Calculated properties

α-gallium sesquioxide [R3̄c, No. 167], As substituting for Ga (AsGa), charge-neutral by HSE06 (partly with r2SCAN force constants) + T-matrix (remark: not checked against measurements) => lowest resonant phonon-scattering frequency (sharp or broad, from the scattering phase shifts) 2.5 THz
3C-carborundum [F4̄3m, No. 216], As in an interstitial position (Asᵢ), in the q = +5 charge state by HSE06 (partly with r2SCAN force constants) + T-matrix (remark: not checked against measurements; the defect's scattering is probably a little low; a charged defect's resonance can depend on the cell's size) => lowest resonant phonon-scattering frequency (sharp or broad, from the scattering phase shifts) 6.8 THz
alpha-aluminum(III) oxide, Zn substituting for Al (ZnAl), in the q = -1 charge state by HSE06 (partly with r2SCAN force constants) + T-matrix (remark: not checked against measurements; the defect's scattering is probably a little low; a charged defect's resonance can depend on the cell's size) => lowest resonant phonon-scattering frequency (sharp or broad, from the scattering phase shifts) 4.6 THz
zinc-blende Ge₀.₅Si₀.₅ [F4̄3m, No. 216], Pb substituting for Ge (PbGe), ordered cell, neutral defect by HSE06 (partly with r2SCAN force constants) + T-matrix (remark: not checked against measurements; the real, disordered material conducts heat much less well) => lowest resonant phonon-scattering frequency (sharp or broad, from the scattering phase shifts) 1.9 THz